Within PBE+D3(BJ), a sheet of In8Te4SeS3 (remark: doubtful: it includes the strain energy of another functional's geometry) is found to have a mixing energy relative to isostructural In2TeSe and In2TeS sheets of -0.509 meV per atom. Within r2SCAN, a 2D sheet of In6Te3SeS2 is found to have a mixing energy relative to isostructural In2TeSe and In2TeS sheets of -1.070 meV per atom. Within PBEsol, a 2D sheet of In6Te3Se2S is found to have a mixing energy relative to isostructural In2TeSe and In2TeS sheets of -1.208 meV per atom.